Relaxed structures from a DFT study of Ir on W's site at the 1/2⟨111⟩ edge dislocation in W (Im-3m)

They can include metastable forms and reference structures, such as a clean host or a free molecule. Learned potentials proposed many of the starting structures, and made any amorphous part.

The defect in the dipole's cell (IrW608), relaxed in PBEsol with the first 428 atoms held:
609
Lattice="39.8148 0 0 0.4843 31.2347 -2.5757 0 0 7.7272" pbc="T T T"
W 19.298 15.622 -1.289
W 0.711 15.689 -1.291
W 3.355 15.82 -1.294
W 16.659 15.759 -1.286
W 6.01 15.929 -1.294
W 14.012 15.882 -1.284
W 8.679 15.984 -1.291
W 11.351 15.967 -1.287
W 0.592 20.234 -1.29
W 3.272 20.339 -1.292
W 16.762 20.297 -1.286
W 5.967 20.417 -1.292
W 11.377 20.444 -1.288
W 14.076 20.389 -1.286
W 8.672 20.455 -1.29
W 0.388 24.712 -1.285
W 3.152 24.807 -1.289
W 16.925 24.777 -1.291
W 5.909 24.88 -1.291
W 8.663 24.918 -1.29
W 11.415 24.911 -1.289
W 14.168 24.861 -1.289
W 19.92 29.047 -1.291
W 40.011 29.091 -1.287
W 3.028 29.21 -1.289
W 17.08 29.177 -1.29
W 5.849 29.31 -1.29
W 14.257 29.289 -1.29
W 8.653 29.368 -1.291
W 11.45 29.361 -1.29
W 5.374 9.097 -0.057
W 7.901 9.272 -0.063
W 0.574 0.068 -0.001
W 17.627 0.074 -0.002
W 3.426 0.197 -0.001
W 14.772 0.211 -0.003
W 6.273 0.311 -0.003
W 11.928 0.324 0
W 9.102 0.365 -0.002
W 26.237 4.12 -0.001
W 29.012 4.095 0
W 31.789 4.123 0.001
W 23.455 4.192 0
W 34.573 4.195 0
W 20.657 4.295 0.002
W 37.372 4.295 -0.003
W 0.37 4.408 -0.006
W 17.84 4.415 0.005
W 3.21 4.536 -0.01
W 14.991 4.553 0.006
W 6.105 4.687 -0.01
W 12.079 4.715 -0.001
W 9.093 4.819 0
W 23.569 8.638 -0.002
W 26.292 8.576 -0.002
W 29.019 8.553 -0.001
W 31.748 8.574 0.001
W 34.474 8.634 0.002
W 20.855 8.729 0.001
W 37.193 8.722 -0.002
W 18.154 8.838 0.008
W 39.901 8.827 -0.008
W 2.76 8.949 -0.023
W 15.489 8.968 0.026
W 10.375 9.293 0.041
W 37.052 13.234 0.002
W 21.007 13.252 -0.003
W 18.364 13.384 -0.001
W 39.701 13.363 0
W 2.523 13.502 -0.004
W 15.731 13.528 0.002
W 5.157 13.643 -0.005
W 7.801 13.742 -0.004
W 13.098 13.666 0.002
W 10.452 13.753 0
W 18.472 17.949 0.001
W 39.592 17.923 -0.003
W 2.43 18.047 -0.005
W 5.097 18.148 -0.005
W 15.82 18.071 0.002
W 7.779 18.21 -0.003
W 10.468 18.217 0
W 13.151 18.166 0.002
W 2.308 22.552 -0.002
W 5.031 22.632 -0.004
W 15.933 22.578 -0.001
W 7.758 22.681 -0.003
W 10.486 22.687 -0.001
W 13.212 22.651 0
W 18.875 26.91 -0.005
W 39.164 26.873 0.003
W 2.158 26.983 0
W 16.072 27.02 -0.002
W 4.952 27.076 -0.002
W 7.733 27.134 -0.003
W 10.508 27.145 -0.002
W 13.285 27.104 -0.001
W 21.919 31.124 0
W 36.119 31.087 -0.002
W 38.972 31.217 -0.001
W 12.895 9.13 0.063
W 7.845 6.914 1.249
W 25.276 1.925 1.288
W 28.078 1.872 1.288
W 30.875 1.887 1.288
W 22.458 2.027 1.288
W 33.685 1.962 1.288
W 36.509 2.071 1.286
W 19.623 2.152 1.289
W 39.346 2.193 1.285
W 2.385 2.325 1.284
W 16.77 2.29 1.288
W 13.895 2.44 1.286
W 5.261 2.468 1.286
W 8.141 2.579 1.282
W 11.014 2.568 1.288
W 28.098 6.325 1.287
W 30.85 6.332 1.288
W 22.591 6.436 1.289
W 25.346 6.362 1.287
W 33.605 6.383 1.288
W 19.829 6.534 1.292
W 36.365 6.465 1.286
W 17.058 6.646 1.3
W 39.13 6.564 1.281
W 2.091 6.674 1.271
W 4.908 6.789 1.259
W 14.248 6.765 1.31
W 11.331 6.902 1.325
W 25.418 10.831 1.284
W 28.12 10.79 1.286
W 30.826 10.796 1.288
W 33.528 10.847 1.29
W 22.728 10.913 1.284
W 36.219 10.936 1.29
W 20.054 11.022 1.287
W 38.894 11.047 1.287
W 17.401 11.149 1.293
W 1.731 11.175 1.279
W 4.355 11.326 1.27
W 14.775 11.3 1.302
W 6.958 11.479 1.267
W 9.565 11.543 1.288
W 12.173 11.461 1.306
W 38.766 15.598 1.287
W 1.592 15.734 1.284
W 17.539 15.714 1.289
W 14.896 15.844 1.292
W 4.239 15.86 1.281
W 12.24 15.945 1.29
W 6.899 15.955 1.283
W 9.57 15.986 1.287
W 1.483 20.271 1.284
W 17.653 20.261 1.288
W 4.169 20.369 1.283
W 6.868 20.435 1.285
W 12.278 20.431 1.289
W 14.973 20.361 1.29
W 9.574 20.457 1.287
W 1.309 24.746 1.289
W 17.845 24.745 1.283
W 4.072 24.835 1.286
W 15.086 24.836 1.286
W 6.828 24.898 1.285
W 9.58 24.921 1.286
W 12.332 24.899 1.287
W 38.115 29.006 1.289
W 1.141 29.131 1.288
W 18.025 29.135 1.285
W 3.97 29.246 1.286
W 6.786 29.336 1.285
W 12.383 29.343 1.285
W 15.196 29.255 1.286
W 9.586 29.374 1.285
W 3.644 8.994 2.544
W 6.228 9.16 2.504
W 8.746 9.3 2.54
W 18.579 0.028 2.575
W 1.525 0.112 2.575
W 4.377 0.238 2.574
W 15.724 0.166 2.573
W 7.218 0.338 2.571
W 12.874 0.291 2.574
W 10.042 0.362 2.574
W 27.163 4.106 2.575
W 29.937 4.099 2.576
W 32.716 4.143 2.576
W 24.384 4.164 2.575
W 35.505 4.226 2.575
W 21.591 4.258 2.577
W 38.308 4.331 2.572
W 1.313 4.449 2.568
W 18.781 4.373 2.579
W 15.946 4.505 2.583
W 4.167 4.583 2.566
W 7.089 4.737 2.574
W 13.058 4.661 2.581
W 10.076 4.81 2.566
W 24.476 8.614 2.573
W 27.2 8.563 2.574
W 29.928 8.555 2.576
W 32.656 8.59 2.577
W 21.758 8.696 2.575
W 35.381 8.661 2.577
W 19.052 8.8 2.581
W 38.098 8.755 2.572
W 0.982 8.865 2.564
W 16.375 8.921 2.593
W 13.754 9.07 2.625
W 11.222 9.255 2.642
W 21.891 13.211 2.572
W 19.244 13.339 2.574
W 37.936 13.276 2.577
W 0.766 13.408 2.574
W 16.608 13.479 2.577
W 3.401 13.55 2.571
W 13.976 13.623 2.578
W 6.037 13.683 2.571
W 11.336 13.732 2.577
W 8.685 13.758 2.573
W 0.66 17.966 2.572
W 16.705 18.033 2.577
W 3.317 18.084 2.57
W 14.043 18.138 2.578
W 5.99 18.174 2.571
W 8.675 18.219 2.573
W 11.364 18.205 2.576
W 0.498 22.487 2.577
W 16.838 22.548 2.574
W 3.215 22.581 2.572
W 14.12 22.63 2.576
W 5.939 22.653 2.572
W 8.667 22.688 2.573
W 11.395 22.68 2.575
W 40.102 26.911 2.577
W 3.09 27.016 2.574
W 17.005 26.986 2.572
W 5.88 27.1 2.573
W 8.658 27.144 2.573
W 11.433 27.137 2.574
W 14.212 27.08 2.574
W 22.871 31.078 2.576
W 37.07 31.13 2.574
W 20.015 31.216 2.575
W 3.022 6.712 3.841
W 5.87 6.835 3.829
W 5.223 11.382 3.842
W 7.826 11.514 3.846
W 26.212 1.9 3.864
W 29.01 1.869 3.864
W 31.81 1.906 3.864
W 23.399 1.989 3.863
W 34.625 1.996 3.863
W 20.57 2.109 3.864
W 37.454 2.111 3.861
W 0.48 2.236 3.86
W 17.724 2.243 3.864
W 3.342 2.372 3.86
W 14.856 2.39 3.862
W 6.223 2.512 3.862
W 11.973 2.532 3.86
W 9.099 2.584 3.859
W 26.263 6.345 3.862
W 29.015 6.322 3.863
W 31.768 6.345 3.864
W 23.51 6.408 3.863
W 34.524 6.407 3.863
W 20.75 6.499 3.866
W 37.286 6.497 3.86
W 0.238 6.599 3.854
W 17.984 6.607 3.872
W 15.193 6.724 3.884
W 8.96 6.919 3.85
W 12.319 6.864 3.899
W 26.318 10.813 3.861
W 29.022 10.786 3.862
W 31.728 10.808 3.864
W 23.624 10.882 3.859
W 34.427 10.874 3.866
W 20.943 10.983 3.861
W 37.113 10.971 3.865
W 18.283 11.105 3.866
W 39.78 11.088 3.86
W 2.609 11.222 3.852
W 15.648 11.246 3.874
W 13.041 11.413 3.883
W 10.437 11.53 3.874
W 39.646 15.643 3.862
W 18.419 15.668 3.863
W 2.473 15.778 3.858
W 15.778 15.802 3.867
W 5.124 15.897 3.857
W 13.127 15.916 3.867
W 7.788 15.974 3.86
W 10.46 15.981 3.864
W 2.377 20.306 3.859
W 15.868 20.331 3.865
W 5.068 20.395 3.859
W 7.77 20.447 3.861
W 13.178 20.412 3.865
W 10.476 20.453 3.863
W 2.231 24.778 3.863
W 16.005 24.808 3.861
W 4.99 24.859 3.861
W 7.746 24.911 3.861
W 10.498 24.919 3.862
W 13.25 24.882 3.862
W 39.063 29.049 3.864
W 18.971 29.092 3.86
W 2.086 29.171 3.863
W 16.137 29.217 3.861
W 4.91 29.28 3.861
W 13.319 29.319 3.861
W 7.72 29.356 3.861
W 10.518 29.371 3.861
W 16.676 0.12 5.149
W 5.325 0.277 5.149
W 13.822 0.253 5.149
W 8.161 0.356 5.148
W 36.438 4.259 5.149
W 39.246 4.369 5.146
W 2.259 4.491 5.142
W 5.133 4.634 5.141
W 11.078 4.768 5.137
W 25.384 8.593 5.149
W 39.001 8.79 5.146
W 1.873 8.905 5.135
W 4.513 9.043 5.108
W 7.064 9.223 5.073
W 20.125 13.295 5.148
W 1.645 13.455 5.149
W 4.278 13.598 5.146
W 6.918 13.717 5.147
W 1.544 18.008 5.147
W 4.206 18.118 5.146
W 6.884 18.195 5.147
W 17.742 22.515 5.148
W 4.122 22.608 5.147
W 6.848 22.669 5.148
W 17.939 26.949 5.147
W 6.806 27.119 5.148
W 9.583 27.148 5.149
W 15.141 27.052 5.149
W 39.438 0.025 5.15
W 2.475 0.155 5.151
W 10.984 0.347 5.151
W 25.311 4.14 5.151
W 28.088 4.098 5.151
W 30.863 4.108 5.152
W 22.524 4.224 5.152
W 33.644 4.167 5.151
W 19.72 4.334 5.154
W 16.896 4.459 5.158
W 14.028 4.606 5.156
W 8.095 4.783 5.159
W 28.11 8.556 5.15
W 30.838 8.562 5.152
W 33.565 8.611 5.153
W 22.663 8.666 5.15
W 36.287 8.69 5.151
W 19.952 8.763 5.154
W 17.263 8.878 5.163
W 14.616 9.017 5.187
W 12.057 9.2 5.225
W 9.556 9.3 5.156
W 36.167 13.195 5.154
W 38.819 13.319 5.152
W 17.486 13.431 5.151
W 14.854 13.577 5.154
W 12.218 13.703 5.154
W 9.568 13.762 5.15
W 17.589 17.992 5.153
W 14.932 18.106 5.154
W 9.572 18.221 5.15
W 12.259 18.189 5.153
W 1.403 22.52 5.151
W 15.027 22.606 5.151
W 9.577 22.69 5.15
W 12.304 22.668 5.151
W 1.223 26.947 5.152
W 4.022 27.047 5.15
W 12.358 27.123 5.15
W 35.168 31.045 5.15
W 20.968 31.17 5.151
W 38.021 31.173 5.15
W 27.145 1.883 6.44
W 29.943 1.875 6.44
W 32.746 1.932 6.439
W 24.338 1.955 6.439
W 35.567 2.032 6.438
W 21.515 2.067 6.44
W 18.675 2.197 6.44
W 38.399 2.151 6.436
W 1.431 2.28 6.436
W 15.814 2.339 6.439
W 4.301 2.42 6.437
W 12.933 2.49 6.436
W 7.182 2.55 6.436
W 10.057 2.582 6.439
W 27.181 6.332 6.438
W 29.933 6.325 6.439
W 24.428 6.383 6.439
W 32.686 6.362 6.44
W 35.444 6.435 6.438
W 21.671 6.467 6.441
W 38.208 6.53 6.435
W 1.163 6.636 6.426
W 18.907 6.569 6.446
W 3.961 6.749 6.413
W 6.849 6.882 6.393
W 27.219 10.799 6.437
W 29.924 10.788 6.439
W 32.629 10.825 6.441
W 21.835 10.947 6.436
W 24.52 10.855 6.435
W 35.324 10.903 6.442
W 38.005 11.008 6.439
W 0.849 11.131 6.433
W 19.167 11.063 6.44
W 16.523 11.196 6.447
W 3.483 11.273 6.424
W 6.089 11.435 6.417
W 8.694 11.537 6.429
W 16.128 6.685 6.456
W 13.293 6.811 6.466
W 10.273 6.922 6.451
W 13.906 11.357 6.457
W 11.304 11.501 6.455
W 29.903 19.697 -1.289
W 27.298 19.755 -1.298
W 32.502 19.82 -1.257
W 24.693 19.897 -1.31
W 22.074 20.05 -1.3
W 35.11 19.975 -1.273
W 37.746 20.112 -1.283
W 19.43 20.181 -1.291
W 28.316 24.247 -1.286
W 25.293 24.441 -1.326
W 34.645 24.497 -1.263
W 22.465 24.561 -1.308
W 37.436 24.606 -1.276
W 19.688 24.674 -1.297
W 28.542 28.646 -1.29
W 25.667 28.748 -1.288
W 31.409 28.685 -1.284
W 34.295 28.825 -1.287
W 22.782 28.906 -1.29
W 37.165 28.964 -1.286
W 31.795 24.363 -1.239
W 26.54 22.078 -0.093
W 29.024 13.023 -0.001
W 31.712 13.049 0.003
W 23.664 13.138 -0.005
W 26.338 13.056 -0.005
W 34.39 13.125 0.003
W 26.378 17.543 -0.004
W 29.027 17.483 0
W 31.677 17.531 0.003
W 34.316 17.65 0.005
W 23.743 17.67 -0.006
W 21.112 17.814 -0.003
W 36.949 17.79 0.002
Ir 29.03 21.856 -0.003
W 23.979 22.232 -0.042
W 34.077 22.207 0.044
W 36.719 22.338 0.016
W 21.335 22.367 -0.016
W 18.644 22.48 -0.005
W 39.411 22.451 0.004
W 27.527 26.443 0.009
W 30.505 26.432 -0.007
W 24.567 26.642 -0.011
W 33.47 26.616 0.013
W 21.7 26.786 -0.01
W 36.339 26.753 0.009
W 27.613 30.89 -0.002
W 30.433 30.882 0.003
W 24.776 30.988 -0.001
W 33.267 30.964 0.002
W 31.519 22.058 0.094
W 26.241 24.378 1.243
W 25.468 15.326 1.282
W 28.136 15.262 1.285
W 30.808 15.271 1.29
W 33.472 15.35 1.294
W 22.818 15.444 1.283
W 36.122 15.467 1.291
W 20.178 15.576 1.285
W 28.154 19.705 1.288
W 30.76 19.743 1.296
W 25.556 19.838 1.257
W 33.365 19.875 1.309
W 22.949 20.001 1.273
W 35.984 20.023 1.3
W 20.313 20.139 1.282
W 38.629 20.154 1.29
W 29.7 24.246 1.291
W 32.743 24.421 1.329
W 23.397 24.522 1.265
W 35.578 24.533 1.31
W 20.609 24.638 1.276
W 38.358 24.642 1.297
W 29.496 28.642 1.291
W 26.629 28.701 1.286
W 32.371 28.727 1.289
W 23.742 28.854 1.287
W 35.255 28.873 1.29
W 20.871 29.002 1.285
W 27.384 21.989 2.454
W 24.848 22.176 2.52
W 27.232 13.037 2.572
W 29.921 13.026 2.577
W 24.554 13.107 2.571
W 32.606 13.07 2.578
W 35.278 13.16 2.579
W 27.254 17.5 2.577
W 29.91 17.492 2.575
W 24.619 17.625 2.569
W 32.556 17.57 2.576
W 35.192 17.697 2.581
W 21.988 17.766 2.571
W 37.828 17.835 2.576
W 19.353 17.905 2.576
W 29.85 21.934 2.645
W 32.355 22.094 2.649
W 22.221 22.324 2.554
W 34.949 22.253 2.608
W 19.545 22.444 2.568
W 37.613 22.378 2.587
W 28.531 26.395 2.575
W 31.503 26.494 2.578
W 25.54 26.582 2.569
W 22.649 26.742 2.565
W 34.435 26.665 2.587
W 37.285 26.795 2.583
W 19.814 26.872 2.57
W 25.724 30.949 2.574
W 28.553 30.874 2.576
W 31.375 30.9 2.58
W 34.217 31.003 2.576
W 26.425 19.791 3.837
W 23.823 19.947 3.844
W 27.258 24.321 3.819
W 24.345 24.48 3.837
W 21.536 24.599 3.847
W 26.356 15.301 3.859
W 29.026 15.252 3.863
W 31.698 15.292 3.866
W 23.701 15.402 3.858
W 34.356 15.386 3.867
W 21.058 15.531 3.86
W 37.004 15.51 3.866
W 29.029 19.693 3.863
W 31.632 19.776 3.89
W 34.236 19.923 3.883
W 21.196 20.096 3.855
W 36.863 20.069 3.871
W 18.543 20.222 3.863
W 39.516 20.195 3.863
W 30.771 24.31 3.912
W 33.695 24.457 3.893
W 36.508 24.569 3.881
W 18.766 24.711 3.857
W 39.282 24.678 3.869
W 27.588 28.662 3.86
W 30.45 28.652 3.869
W 24.706 28.799 3.864
W 33.331 28.774 3.864
W 36.211 28.919 3.866
W 21.825 28.955 3.861
W 28.128 13.029 5.149
W 25.445 13.079 5.147
W 22.777 13.174 5.146
W 30.801 17.492 5.149
W 25.501 17.585 5.15
W 22.867 17.718 5.146
W 28.21 21.941 5.077
W 25.705 22.117 5.081
W 23.106 22.279 5.121
W 20.441 22.407 5.14
W 23.602 26.694 5.14
W 20.754 26.83 5.143
W 26.67 30.915 5.148
W 30.818 13.033 5.153
W 33.499 13.097 5.155
W 28.144 17.496 5.151
W 33.438 17.607 5.157
W 36.071 17.742 5.155
W 20.233 17.86 5.15
W 38.709 17.879 5.15
W 33.21 22.153 5.21
W 35.833 22.296 5.174
W 38.509 22.414 5.159
W 29.501 26.391 5.155
W 26.531 26.511 5.151
W 32.495 26.56 5.16
W 35.389 26.711 5.162
W 38.226 26.835 5.156
W 29.494 30.871 5.152
W 32.32 30.929 5.154
W 23.825 31.032 5.151
W 30.676 21.976 5.271
W 27.245 15.277 6.436
W 29.917 15.26 6.44
W 32.587 15.315 6.444
W 24.584 15.364 6.432
W 35.24 15.425 6.443
W 21.937 15.486 6.435
W 37.885 15.554 6.44
